Ru self-diffusion along the coincidence interface of Ru(0001) with bcc Ta(110), matched at 6:5 surface cells, rotated by 19.5°, Ta strained by 0.2% and -1.8% / DFT (PBEsol) (remark: the same calculation in r2SCAN missed its lab check; an idealized interface; may depend on the cell's width) / ruthenium self-interstitial formation energy 2.71 eV